Calculated properties

| Formula | Symmetry | System | Method | Remark | Isotropic ¹⁷O HFCC [MHz] | ¹⁷O anisotropic HFCC A_aniso (A∥ = A_iso + 2A_aniso) [MHz] |
|---|---|---|---|---|---|---|
| HfO2 | Pca21 | Mg on Hf's site next to a vacancy of O, charge -1, spin 1/2, on the O site with 3 Hf at a mean 2.10 Å, about C1 symmetry, nucleus: O with 3 Hf at 2.06 to 2.15 Å and 1 Mg at 2.47 Å, 4.18 Å from the atom with the most spin | r2SCAN on HSE06 geometries | the electron may be partly the host's own; in a test radical the isotropic part was over 25% off the all-electron value | -16.3 | -2.02 |